We ran r2SCAN+U and HSE06 on MgMnTi2O6 (space group R3) and found that its ε_inf is 4.62, its ionic dielectric constant is 14.7, its n is 2.15, its birefringence magnitude is 0.206, its normal-incidence reflectance below the band gap is 0.133 and its optical polarizability is 13.8 Å³ per formula unit. We ran hybrid DFT (HSE06) on S5Sm2Th (space group Pnma) and found that its ε_inf is 7.00, its n is 2.65, its birefringence magnitude is 0.029, its normal-incidence reflectance below the band gap is 0.204 and its optical polarizability is 29.4 Å³ per formula unit. We ran r2SCAN and r2SCAN+rVV10 on In3AsSe2S (space group Pmn21) and found that its ε_inf is 7.51, its ionic dielectric constant is 4.86, its n is 2.74, its birefringence magnitude is 0.071, its normal-incidence reflectance below the band gap is 0.217 and its optical polarizability is 32.5 Å³ per formula unit. We ran r2SCAN+rVV10 and PBEsol+U on MnSb4Se7 (space group C2/m) (remark: has imaginary modes) and found that its ε_inf is 21.3, its n is 4.61, its birefringence magnitude is 1.442, its normal-incidence reflectance below the band gap is 0.414, its optical polarizability is 66.2 Å³ per formula unit and its maximum polar-mode LO frequency ωLO is 233 cm-1. When AgBaO3Y (space group P2_1/m) is calculated with DFT (r2SCAN), the ε_inf is 4.29, the ionic dielectric constant is 8.94, the n is 2.07, the birefringence magnitude is 0.068, the normal-incidence reflectance below the band gap is 0.122 and the optical polarizability is 13.9 Å³ per formula unit. When CdCu2GeSSe3 (space group Cm) is calculated with DFT (r2SCAN), the ε_inf is 10.8, the ionic dielectric constant is 2.81, the n is 3.29, the birefringence magnitude is 0.207, the normal-incidence reflectance below the band gap is 0.285 and the optical polarizability is 32.5 Å³ per formula unit. We ran hybrid DFT (HSE06) on N2SnSr (space group I-42d) and found that its ε_inf is 5.51, its n is 2.35, its birefringence magnitude is 0.069, its normal-incidence reflectance below the band gap is 0.162 and its optical polarizability is 9.75 Å³ per formula unit. We ran hybrid DFT (HSE06) on AsBa4BiO (space group I4mm) and found that its ε_inf is 7.88, its n is 2.81, its birefringence magnitude is 0.082, its normal-incidence reflectance below the band gap is 0.225 and its optical polarizability is 40.8 Å³ per formula unit. We ran DFT (r2SCAN) on Hf2O12P2S (space group Cc) and found that its ε_inf is 2.69, its ionic dielectric constant is 4.79, its n is 1.64, its birefringence magnitude is 0.024, its normal-incidence reflectance below the band gap is 0.059 and its optical polarizability is 22.2 Å³ per formula unit. We ran hybrid DFT (HSE06) on C8H7O9Tb (space group P-1) and found that its ε_inf is 2.70, its n is 1.64, its birefringence magnitude is 0.103, its normal-incidence reflectance below the band gap is 0.059 and its optical polarizability is 19.9 Å³ per formula unit. When GdHO5S (space group P2_1/c) is calculated with r2SCAN and HSE06, the ε_inf is 3.00, the ionic dielectric constant is 6.96, the n is 1.73, the birefringence magnitude is 0.020, the normal-incidence reflectance below the band gap is 0.072 and the optical polarizability is 8.37 Å³ per formula unit. We ran DFT (r2SCAN) on AgIr(SO4)2 (space group C2/m) (remark: has imaginary modes) and found that its ε_inf is 3.53, its ionic dielectric constant is 3.72, its n is 1.88, its birefringence magnitude is 0.091, its normal-incidence reflectance below the band gap is 0.093 and its optical polarizability is 16.4 Å³ per formula unit.